At the r2SCAN level, the Heusler ScCu$_{2}$Ga (110) surface (space group Fm$\bar{3}$m, no. 225) (d$_{slab}$ = 4.3 Å) shows a mean NN distance of 2.547 Å, a film thickness measured between the outermost atomic centers of 2.624 Å and a min. internuclear distance of 2.514 Å. According to r2SCAN, the (11-20) surface of La2SbSe (space group R-3m) (4.4 Å film) has a mean NN distance of 2.944 Å, a film thickness measured between the outermost atomic centers of 2.776 Å and a min. internuclear distance of 2.895 Å. According to r2SCAN, the (110) surface of ScAg8 (space group I4/mmm) (12.2 Å film) has a mean NN distance of 2.889 Å, a film thickness measured between the outermost atomic centers of 10.35 Å and a min. internuclear distance of 2.855 Å. According to HSE06, the monoclinic BaTiS$_{4}$ (001) surface (space group C2/c, no. 15) (d$_{slab}$ = 13.9 Å) has a mean NN distance of 2.311 Å, a film thickness measured between the outermost atomic centers of 13.12 Å and a min. internuclear distance of 2.064 Å. At the r2SCAN level, the tetragonal Hf$_{4}$GeSi (101) surface (space group P4/mcc, no. 124) (d$_{slab}$ = 6.1 Å) shows a mean NN distance of 2.720 Å, a film thickness measured between the outermost atomic centers of 4.557 Å and a min. internuclear distance of 2.653 Å. At the r2SCAN level, the orthorhombic TiCu$_{4}$ (100) surface (space group Pnma, no. 62) (d$_{slab}$ = 4.5 Å) shows a mean NN distance of 2.467 Å, a film thickness measured between the outermost atomic centers of 3.052 Å and a min. internuclear distance of 2.442 Å. According to r²SCAN+D3(BJ), a sheet of trigonal CuAs$_{2}$Se (space group P3m1, no. 156) (2 monolayers) has a mean NN distance of 2.375 Å, a vertical distance between the top and bottom atoms of 11.60 Å and a mean interlayer spacing ⟨d⟩ of 7.031 Å. According to r2SCAN, the (001) surface of TiVGe (space group I4/mmm) (13.8 Å film) has a mean NN distance of 2.559 Å, a film thickness measured between the outermost atomic centers of 11.24 Å and a min. internuclear distance of 2.541 Å. At the PBEsol level, the tetragonal Zr$_{2}$Pd$_{2}$AlSb (110) surface (space group I$\bar{4}$2d, no. 122) (d$_{slab}$ = 8.8 Å) shows a mean NN distance of 2.603 Å, a film thickness measured between the outermost atomic centers of 6.936 Å and a min. internuclear distance of 2.535 Å. At the r2SCAN level, the orthorhombic TiPSe (100) surface (space group Immm, no. 71) (d$_{slab}$ = 10.0 Å) shows a mean NN distance of 2.430 Å, a film thickness measured between the outermost atomic centers of 9.504 Å and a min. internuclear distance of 2.089 Å. According to r2SCAN, the (110) surface of B2 VRu (space group Pm-3m) (12.6 Å film) has a mean NN distance of 2.523 Å, a film thickness measured between the outermost atomic centers of 10.73 Å and a min. internuclear distance of 2.414 Å. According to PBEsol, a (10-10) film of V$_{6}$Au (≈10-Å-thick layer, film plane {541} in the underlying cubic frame, outermost V exchanged for Mn) has a mean NN distance of 2.392 Å, a vertical distance between the top and bottom atoms of 8.389 Å and a substituent–host nearest-neighbor distance in the film of 2.128 Å. At the r2SCAN level, the orthorhombic HfTiN$_{2}$ (010) surface (space group Pmmn, no. 59) (d$_{slab}$ = 6.6 Å) shows a mean NN distance of 2.122 Å, a film thickness measured between the outermost atomic centers of 4.516 Å and a min. internuclear distance of 2.007 Å. At the r2SCAN level, the (10-10) surface of Sc6AgTe2 (space group P-62m) (6.7 Å film) shows a mean NN distance of 2.880 Å, a film thickness measured between the outermost atomic centers of 4.776 Å and a min. internuclear distance of 2.759 Å. At the r2SCAN level, the orthorhombic Ca$_{2}$IrPdZn (100) surface (space group Imm2, no. 44) (d$_{slab}$ = 6.2 Å) shows a mean NN distance of 2.638 Å, a film thickness measured between the outermost atomic centers of 4.293 Å and a min. internuclear distance of 2.450 Å. At the r²SCAN+rVV10 level, a sheet of rhombohedral RuI$_{3}$ (ruthenium triiodide) (space group R$\bar{3}$, no. 148) (5 monolayers) shows a mean NN distance of 2.665 Å, a vertical distance between the top and bottom atoms of 27.97 Å and a mean interlayer spacing ⟨d⟩ of 6.231 Å. According to PBEsol, the (110) surface of LaUAs2 (space group P4/mmm) (8.8 Å film) has a mean NN distance of 2.884 Å, a film thickness measured between the outermost atomic centers of 6.193 Å and a min. internuclear distance of 2.765 Å. At the r²SCAN+D3(BJ) level, a sheet of Ag2BrCl3 (space group Pm) (2 layers) shows a mean NN distance of 2.488 Å, a vertical distance between the top and bottom atoms of 8.691 Å and a mean interlayer spacing ⟨d⟩ of 5.600 Å. According to r2SCAN, the rhombohedral Sc$_{4}$Pd$_{2}$AgIn (10$\bar{1}$0) surface (space group R$\bar{3}$m, no. 166) (d$_{slab}$ = 6.8 Å) has a mean NN distance of 2.758 Å, a film thickness measured between the outermost atomic centers of 5.707 Å and a min. internuclear distance of 2.518 Å. According to PBEsol, the rhombohedral RuTlF$_{6}$ (11$\bar{2}$0) surface (space group R$\bar{3}$m, no. 166) (d$_{slab}$ = 7.7 Å) has a mean NN distance of 1.983 Å, a film thickness measured between the outermost atomic centers of 6.612 Å and a min. internuclear distance of 1.842 Å. According to HSE06, the monoclinic Ga$_{4}$AlP$_{3}$Sb$_{2}$ (010) surface (space group Cm, no. 8) (d$_{slab}$ = 8.1 Å) has a mean NN distance of 2.400 Å, a film thickness measured between the outermost atomic centers of 7.026 Å and a min. internuclear distance of 2.317 Å. At the r2SCAN level, the tetragonal SrIrCoSi$_{2}$ (100) surface (space group I$\bar{4}$m2, no. 119) (d$_{slab}$ = 6.0 Å) shows a mean NN distance of 2.461 Å, a film thickness measured between the outermost atomic centers of 4.702 Å and a min. internuclear distance of 2.213 Å. According to r2SCAN, the monoclinic PtNi$_{2}$Ag$_{3}$O$_{6}$ (010) surface (space group C2/m, no. 12) (d$_{slab}$ = 4.5 Å) has a mean NN distance of 1.954 Å, a film thickness measured between the outermost atomic centers of 2.895 Å and a min. internuclear distance of 1.882 Å. According to HSE06, the monoclinic CdHgZn$_{2}$Te$_{4}$ (010) surface (space group Cm, no. 8) (d$_{slab}$ = 8.8 Å) has a mean NN distance of 2.663 Å, a film thickness measured between the outermost atomic centers of 7.408 Å and a min. internuclear distance of 2.586 Å.